Calculated properties

* orthorhombic Nb₄BC [Fdd2]: DFT (r2SCAN) average nearest-neighbor distance around B (CN = 6) 2.247 Å